Computed values

HSE06 run on titanium occupying an interior sulfur site in suspended monolayer TiS3 (remark: a shallow level, mostly set by the cell's size; depends on the cell's size; the same atoms are lower as another defect; such values missed their lab check) finished: (+1/0) thermodynamic transition level above the valence band edge = 0.80 eV, (+1/0) thermodynamic transition level below the conduction band edge = 0.29 eV, ε(+1/0) vs. vacuum = -4.97 eV
LAK on r²SCAN geometries run on underdense amorphous InGaZnO4 of density 5.24 g/cm³, Zn atom (bonded to 4 O; 2.83 Å from the defect) at interstitial H (charge -1; as H on metal; nearest metals In at 1.8 Å, In at 1.9 Å, Zn at 2.8 Å, Zn at 3.0 Å and Zn at 3.3 Å) (remark: such values missed their lab check; a learned potential made the glass; usually not the lowest form at this charge; includes a lasting rearrangement of the glass; the sign means little, as η is near 1) finished: ⁶⁷Zn NMR quadrupolar coupling parameter C_Q = -22.7 MHz
PBE0-D3(BJ) on a saddle from the learned potential OrbMol-v2 run on the gas-phase ligand exchange SiH3N(CH3)2 + BH3 → SiH4 + BH2N(CH3)2 (remark: not checked against measurements; DFT didn't confirm this saddle) finished: relative electronic energy ΔE of the singlet TS (separated reactants as zero) = -85.8 kJ/mol
r²SCAN run on LaCu2Si2 [I4/mmm] finished: unit-cell parameter a = 4.151 angstrom, cell parameter along the c axis = 9.886 angstrom; vs observed: a = 4.152, c = 9.932 Å (ThCr2Si2 type, powder, 300 K, X-ray diffraction)